First-principles data

Experiment gives SiCo (P213) a work function of 4.87 eV (polycrystal).
Q: What does GGA-PBEsol give for the (110) surface of CsCl-type SiCo (space group Pm-3m) (9.8 Å film)?
A: The work function is 4.92 eV.

Q: What does PET-OMat-S (machine-learned potential) give for Pt2GeSi (space group P2_1/m)?
A: The volume is 16.1 Å³ per atom.

In the lab, Li2WO4 (R-3) shows an optical gap of 4.1 eV (direct-transition Tauc fit, Kubelka-Munk Tauc plot).
Task: estimate the GGA-PBEsol result for Li2WO4 (space group Fd-3m).
Answer: calculated widest gap near the Fermi level 4.669 eV and calculated gap between filled and empty levels 4.669 eV

Q: What does GGA-PBE give for Sn3SiO8 (space group C2) (remark: doubtful: it includes the strain energy of another functional's geometry)?
A: The formation energy is -1.74 eV per atom.

Task: estimate the GGA-PBEsol result for TiCoAgAl (space group P4mm) (at a (001) biaxial strain of -3.6%).
Answer: density of states within about 0.4 eV of the Fermi level 0.770 states/eV per atom

Q: What does GGA-PBEsol give for the ZrV2CN2 (11-20) surface (space group P3m1) (d_slab = 9.1 Å)?
A: The surface energy is 2.32 J/m².

Task: estimate the GGA-PBEsol result for La2LuScO6 (space group Pm) (remark: doubtful).
Answer: hole mass (harmonic mean over directions) 2.531 m_e

Experimentally, Pt2Si (I4/mmm) has a work function of 5.6 eV (approximate mid-value of reported values).
Q: What does LDA give for the Pt2Si (101) surface (space group I4/mmm) (d_slab = 9.8 Å)?
A: The work function is 5.25 eV.

Q: What does GGA-PBE give for the (0001) surface of Cu3Ga (space group P63/mmc) (4.3 Å film)?
A: The work function is 4.53 eV.

Task: estimate the GGA-PBEsol result for the (11-20) surface of SnGe2SeTe2 (space group P3m1) (8.5 Å film).
Answer: calculated band gap 0.74 eV

Task: estimate the GGA-PBEsol result for substitutional Ga on the Si site in kalsilite KAlSiO4 (space group P31c) (substituted fraction x = 1/6).
Answer: net spin moment of the cell 1 μB and largest spin moment on one atom 0.156 μB

Q: What does rSCAN give for a 2D sheet of HfSeTe (space group P3m1) (number of layers: 1)?
A: The work function is 4.79 eV.